Computed values

(110)-oriented cubic lithium hexafluorophosphate surface (space group Fm3̄m), 12.9 Å film; optB88-vdW; CBM depth below vacuum 2.5 eV
MgLa4Cu (space group P4/mmm), (110) surface, 10.4 Å film; DFT-r2SCAN; surface energy σ 0.8 J m⁻²